1. AlN(10-10) (clean surface), C atom (bonded to H, 2 C and Co; one of 5 alike) of intact adsorbed CoCp(CO)2, at a coverage of 1.08/nm²: r2SCAN ΔSCF on r2SCAN+rVV10 geometries (remark: its lab check passed, but had no case like this) C 1s binding energy (referenced to the vacuum level of the adsorbate-free surface, calibrated to one measured line) 290.13 eV
2. bare C54-TiSi2(001), C atom (bonded to 3 H and Zn, and to Ti of the surface; one of 2 alike) of intact adsorbed ZnMe2, coverage 0.64 per nm²: PBEsol ΔSCF on r2SCAN+rVV10 geometries (remark: its lab check passed, but had no case like this; the thin slab distorts; the surface is metastable, as it has a lower form) binding energy of the C 1s photoemission line (zero at the Fermi level, calibrated using one measured line) 284.02 eV
3. bare anatase TiO2(101), C atom (bonded to H and 2 C; one of 3 alike) of intact adsorbed pyridine, coverage 0.86 per nm²: PBEsol ΔSCF on r2SCAN+rVV10 geometries C 1s binding energy (referenced to the vacuum level of the adsorbate-free surface, calibrated to one measured line) 290.91 eV
4. bare Ge(100) slab with p(2×2) dimer buckling, C atom (bonded to 3 H and Ga; one of 3 alike) of intact adsorbed GaMe3, at a coverage of 0.78/nm²: PBEsol ΔSCF on r2SCAN+rVV10 geometries (remark: its lab check passed, but had no case like this; at best metastable, as a reacted form is lower) C 1s binding energy (referenced to the vacuum level of the adsorbate-free surface, calibrated to one measured line) 287.48 eV
5. clean monoclinic ZrO2(-111) surface, C atom (in C4H9S; bonded to 2 H and 2 C; 2.7 Å above the adsorbate-free surface's top heavy atom) of reacted BuSH (split into C4H9S (on Zr) and H (on O)), at a coverage of 0.75/nm²: HSE06 ΔSCF on r2SCAN+rVV10 geometries (remark: its lab check passed, but had no case like this; other products may be lower) C 1s binding energy (referenced to the vacuum level of the adsorbate-free surface, calibrated to one measured line) 289.74 eV
6. α-cristobalite SiO2(101) with 4.9 single silanols per nm², C atom (in C8H24GeO2SbSi2; bonded to 3 H and Si; one of 6 alike) of the adsorbed product of the step O-Ge(OMe)3* + Sb(SiMe3)3 → O-Ge(OMe)2(Sb(SiMe3)2)* + SiMe3(OMe) (earlier: Ge(OMe)4 binds at O-H and loses OMe as MeOH), coverage 0.61 per nm²: HSE06 ΔSCF on r2SCAN+rVV10 geometries (remark: its lab check passed, but had no case like this; the product may have lower forms; less sure, as electrons probably drifted into a level that the hole pulls down) C 1s binding energy (referenced to the vacuum level of the adsorbate-free surface, calibrated to one measured line) 289.70 eV
7. fully hydrogen-passivated diamond(111) surface, one H on every top C, surface C atom (bonded to 3 C, and to Zn of the adsorbate; level with the adsorbate-free surface's top heavy atom) beside the adsorbed product of the step C-H* + ZnEt2 → C-ZnEt* + C2H6, at a coverage of 1.14/nm²: PBEsol ΔSCF on r2SCAN+rVV10 geometries (remark: its lab check passed, but had no case like this; the product may have lower forms) C 1s binding energy (referenced to the vacuum level of the adsorbate-free surface, calibrated to one measured line) 287.58 eV, ΔBE(C 1s) vs. the substrate peak -0.80 eV
8. bare GaAs(110), C atom (bonded to 3 H and Al, and to Ga of the surface) of intact adsorbed AlMe3, coverage 0.74 per nm²: HSE06 ΔSCF on r2SCAN+rVV10 geometries (remark: its lab check passed, but had no case like this) C 1s binding energy (referenced to the vacuum level of the adsorbate-free surface, calibrated to one measured line) 288.93 eV
9. hydroxylated α-Al2O3(0001) surface with 5.1 terminal and 5.1 bridging OH groups per nm², C atom (in C4H13N2Si; bonded to 3 H and N; one of 4 alike) of the adsorbed product of the step O-H* + SiH(NMe2)3 → O-SiH(NMe2)2* + HNMe2, at a coverage of 0.73/nm²: HSE06 ΔSCF on r2SCAN+rVV10 geometries (remark: its lab check passed, but had no case like this; the product may have lower forms) C 1s binding energy (referenced to the vacuum level of the adsorbate-free surface, calibrated to one measured line) 290.74 eV
10. bare 4H-polytype SiC(11-20), surface C atom (bonded to C and 3 Si; 0.1 Å above the adsorbate-free surface's top heavy atom) beside adsorbed atomic O, at a coverage of 0.93/nm²: PBEsol ΔSCF on r2SCAN+rVV10 geometries (remark: a bond of the surface opens) C 1s binding energy (referenced to the vacuum level of the adsorbate-free surface, calibrated to one measured line) 289.71 eV, ΔBE(C 1s) vs. the substrate peak 1.61 eV
11. beta-Si3N4 (0001) (clean surface), C atom (in C8H12Pt; bonded to 3 H and Pt; C-Pt 2.05 Å) of reacted Pt(MeCp)Me3 (split into C9H15Pt (on N and Si) and H (on N)), at a coverage of 0.67/nm²: HSE06 ΔSCF on r2SCAN+rVV10 geometries (remark: its lab check passed, but had no case like this; the surface is metastable, as it has a lower form; other products may be lower) C 1s binding energy (referenced to the vacuum level of the adsorbate-free surface, calibrated to one measured line) 289.62 eV
12. bare Mo(110) slab, C atom (bonded to 2 H, N and C; one of 2 alike) of intact adsorbed SiH3(NEt2), at a coverage of 0.89/nm²: PBEsol ΔSCF on r2SCAN+rVV10 geometries (remark: its lab check passed, but had no case like this; at best metastable, as a reacted form is lower) binding energy of the C 1s photoemission line (zero at the Fermi level, calibrated using one measured line) 285.48 eV
13. Si(100)-(2×1), with one NH2 and one H on each dimer, and every NH2 on the same side of the row, C atom (in C5H2F6O2; bonded to O and 2 C, and to Si of the surface) of reacted hexafluoroacetylacetone (enol) (inserted into a surface Si-Si bond), coverage 0.85 per nm²: PBEsol ΔSCF on r2SCAN+rVV10 geometries (remark: its lab check passed, but had no case like this; other products may be lower) C 1s binding energy (referenced to the vacuum level of the adsorbate-free surface, calibrated to one measured line) 291.03 eV
14. bare Si0.5Ge0.5(100) slab with surface dimers buckled in a p(2 × 2) pattern, C atom (bonded to 3 H and Al; one of 2 alike) of intact adsorbed AlMe2Cl, at a coverage of 0.82/nm²: r2SCAN ΔSCF on r2SCAN+rVV10 geometries (remark: its lab check passed, but had no case like this; one random arrangement of the alloy; at best metastable, as a reacted form is lower) C 1s binding energy (referenced to the vacuum level of the adsorbate-free surface, calibrated to one measured line) 288.31 eV
15. hydroxylated monoclinic HfO2(-111), with 2.3 terminal OH, 2.3 bridging OH and 2.3 H2O per nm², C atom (in C8H26N4Zr; bonded to 3 H and N; one of 8 alike) of reacted Zr(NMe2)4 (turned into C8H26N4Zr (with H2 from the slab, on O)), coverage 0.76 per nm²: r2SCAN ΔSCF on r2SCAN+rVV10 geometries (remark: its lab check passed, but had no case like this; other products may be lower) C 1s binding energy (referenced to the vacuum level of the adsorbate-free surface, calibrated to one measured line) 291.11 eV
16. bare Cu(100) slab, C atom (in C5H5; bonded to H and 2 C, and to 2 Cu of the surface) of reacted MgCp2 (split into C5H5Mg (on Cu) and C5H5 (on Cu)), at a coverage of 0.99/nm²: RPBE ΔSCF on r2SCAN+rVV10 geometries (remark: its lab check passed, but had no case like this; other products may be lower) binding energy of the C 1s photoemission line (zero at the Fermi level, calibrated using one measured line) 284.28 eV